At the DFT (PBEsol) level, Ni₂CuIn (P4/mmm, no. 123) shows a formation enthalpy of -0.08 eV/atom.
According to DFT-LDA, ZrCo2BSi (I4mm) has a formation enthalpy of -0.82 eV/atom.
At the r2SCAN meta-GGA level, ZnIn2SnO6 (R3) shows a formation enthalpy of -1.77 eV/atom.
According to optB88-vdW, Sr₂PtAl (R3m, no. 160) has a bulk modulus B0 of 28 GPa.
At the r2SCAN meta-GGA level, Si₂ClF₅ (I4mm, no. 107) shows a formation enthalpy of -2.50 eV/atom.
According to HISS, ordered CdSe₀.₅S₀.₅ (P3m1, no. 156) ((4+4) SL) has a computed bandgap energy of 1.96 eV.
According to r2SCAN+D3(BJ)-ATM+SOC, MgCd3Hg2Te6 (P3m1) has an average volume per atom of 34.5 A^3/atom.
According to r2SCAN meta-GGA, Ga₃BAs₄ (P4̄m2, no. 115) (cell parameters taken from Ga₃BP₄) has a computed bandgap energy of 0.56 eV.
At the r2SCAN-L level, CaScNi2Al4 (Amm2) shows an electronic density of states near the Fermi level (within about 0.2 eV) of 0.505 states/eV per atom.
At the r2SCAN meta-GGA level, B2 PdCu (Pm3̄m, no. 221) (at 8 GPa) (remark: without LO-TO splitting) shows an ω_max(Γ) of 234 cm-1.
According to mBEEF, CuIn₃As₂Se₂ (P4̄m2, no. 115) has a computed bandgap energy of 0.00 eV.
According to DFT (PBEsol), CsAu₂Cl₂I (P2₁/m, no. 11) (remark: without LO-TO splitting) has an ω_max(Γ) of 225 cm-1.
According to DFT (PBEsol), Mg₃MoP₄ (Pmn2₁, no. 31) (+1% strain along the [100] axis, no transverse cell relaxation) has a lowest ω_opt(Γ) (< 0 if imaginary) of 49.30 cm-1.
At the HSE06 hybrid DFT level, TaIrNiAl (R3m, no. 160) shows an electronic density of states near the Fermi level (within about 0.4 eV) of 0.521 states/eV per atom.
At the r2SCAN meta-GGA level, ordered Sn₀.₅Si₀.₁₂₅Ge₀.₃₇₅ (Cm, no. 8) (+1% strain along the [001] axis, no transverse cell relaxation) (remark: without LO-TO splitting) shows an ω_max(Γ) of 354 cm-1.
At the rVV10 level, HfZr₂S₆ (C2/m, no. 12) shows a reciprocal of the direction-averaged inverse hole effective mass of 0.704 m_0, a Voigt–Reuss–Hill shear modulus of 24.82 GPa, an isotropic Young's modulus in the Voigt–Reuss–Hill (VRH) scheme of 61.51 GPa and a Poisson's ratio (Voigt–Reuss–Hill average) of 0.239.